Crystal  Functional  Remark  Migration barrier of the pair of substitutional Si and a vacancy on W sites (along [001]) [eV]
Si diffusion along the Σ17 (530)[001] symmetric tilt grain boundary in bcc W  DFT-PBEsol  the same calculation in r2SCAN missed its lab check; may depend on the cell's width  1.93